Calculated properties

formula & case & method & single-atom (Einstein) wavenumber (stiffest axis, with all other atoms held) [cm-1] \\
\hline
4H-silicon carbide & silicon-site scandium next to carbon-site phosphorus, 4H polytype, charge +1, Cs but nearly C3v symmetry, atom: the defect's P, with 3 Si and 1 Sc as neighbours & RPBE at r2SCAN's lattice & 446 \\